ordered Pb2TeBr0.5Cl1.5 (Cm) by DFT-HSE06 (remark: doubtful: it includes the strain energy of another functional's geometry) → mixing energy relative to Pb2TeBr2 and Pb2TeCl2 in the R-3m structure 0.130 meV/atom
ordered Pb2TeBr1.5Cl0.5 (Cm) by LDA (VWN) (remark: doubtful: it includes the strain energy of another functional's geometry) → mixing energy relative to Pb2TeBr2 and Pb2TeCl2 in the R-3m structure 1.117 meV/atom